Computed values

At the r2SCAN level, interstitial-type C defect near the boundary of a SiO<sub>2</sub> layer on Si<sub>3</sub>N<sub>4</sub> (1.3 Å into the amorphous SiO2 from interface 2, bonded to 1 N + 1 O + 1 Si at charge +2, bonded to 1 O + 2 Si at charge -2) (remark: one site in one model; one charge is only metastable; the defect moves or rebonds away from this site; its depth differs with its charge; the same calculation in HSE06 missed its lab check) shows a transition level above valence band of amorphous Si3N4 (+2/0) of -0.67 eV and a transition level above valence band of amorphous Si3N4 (+1/0) of -1.22 eV.